Ag2HgSeI2 (Cmc21) by PET-OMat-S (machine-learned potential) -> shear modulus (Hill average) 5.45 GPa, Young's modulus (Hill average) 14.72 GPa, highest zone-centre vibration of the computed cell 220.8 cm⁻¹, Poisson's ratio (Hill average) 0.351, longitudinal speed of sound in a polycrystal 1.992 km/s, transverse speed of sound in a polycrystal 0.953 km/s
Pt₄Mo (#139) by DFT (r2SCAN) -> density of states within about 0.4 eV of the Fermi level 0.970 states/eV per atom
Zn₂MgS₃ (#157), S-site Cl (next to 4 Zn), substitution level 1/18 by PBE0 -> calculated widest gap near the Fermi level 3.180 eV, net spin moment of the cell 1 μB, largest spin moment on one atom 0.024 μB
NbTiSi₂As₂ (#99) by PBEsol+SOC -> density of states within about 0.4 eV of the Fermi level 0.303 states/eV per atom
IrGe (#62), (110) face, 6.0 Å thick by DFT (PBEsol) -> density of states within about 0.2 eV of the Fermi level 0.491 states/eV per atom
Ni5Cu7 (P3m1) by DFT (r2SCAN) -> density of states within about 0.4 eV of the Fermi level 0.709 states/eV per atom, largest spin moment on one atom 0.743 μB
Y2HfO5 (C2/c) by hybrid DFT (HSE06) -> calculated widest gap near the Fermi level 6.247 eV, calculated gap between filled and empty levels 6.247 eV
Pt₂VS₄Te₂ (#2), neutral Te-on-vanadium antisite defect, supercell size: 36 atoms by HISS -> net spin moment of the cell 5.399 μB, largest spin moment on one atom 2.026 μB
NaGeSbO₅ (#15), Ge-site Ga, substitution level 1/6 by DFT (PBEsol) -> net spin moment of the cell 0.946 μB, largest spin moment on one atom 0.158 μB
AuPt₂Cr (#123), Pt-site Cu, substitution level 1/16 by DFT (PBEsol) -> density of states within about 0.4 eV of the Fermi level 0.809 states/eV per atom, spin polarisation near the Fermi level 77.82 %, net spin moment of the cell 26.26 μB, largest spin moment on one atom 3.061 μB
Ni₂YGe (#194), (101̄0) face, 3.5 Å thick by DFT (PBEsol) -> density of states within about 0.2 eV of the Fermi level 1.013 states/eV per atom
PtRhScMg (#216) by PET-MAD-S 1.6 (machine-learned potential) -> bulk modulus 127 GPa
Ni₂YB₂C (#139), neutral Y vacancy, relative to the pure elements, supercell of 30 atoms by DFT (PBEsol) -> formation energy 4.9 eV
monoclinic AlNbO4 (C2/m), (110) surface, 10.7 Å film by PET-OMAD-S (machine-learned potential) -> surface energy 0.9 J/m²
CoRh₂Ru (#123), (110) face, 3.7 Å thick by DFT (r2SCAN) -> calculated band gap 0.0 eV
Hg₃STe₂ (#44), (010) face, 20.1 Å thick by DFT (r2SCAN) -> ionization potential 5.1 eV
MgCsBr₃ (#194), (101̄0) face, 19.6 Å thick by hybrid DFT (HSE06) -> surface energy 0.1 J/m²
Sn₆InRh₄ (#121) by r²SCAN+SOC -> formation energy -0.4 eV per atom
GaRu₅Ti₄ (#123), Ga-site Pb, substitution level 1/4 by r²SCAN+SOC (remark: doubtful: it includes the strain energy of another functional's geometry) -> substitution energy 2.3 eV
Ga₂Ni₂ScLa (#164), (101̄0) face, 3.7 Å thick by DFT (r2SCAN) -> calculated band gap 0.0 eV
Co₃Al₂NiPt₄ (#38) by DFT (r2SCAN) -> net magnetic moment 0.7 μB per atom
ordered Ba₀.₅Sr₀.₅Hg₂ (#216) by DFT (PBEsol) -> calculated band gap 0.0 eV
CsB2TaO6 (Pmn21), Re substituting for Ta, 1 in 4 by r²SCAN+D3(BJ) (remark: doubtful: it includes the strain energy of another functional's geometry) -> substitution energy 6.1 eV
Pb₄MgS₂Se₃ (#160), (112̄0) face, 4.2 Å thick by r²SCAN+rVV10 (remark: doubtful: the cells may differ in a second way, such as a distortion that only some of them made, so their differences needn't come from the stated change) -> surface energy 0.3 J/m²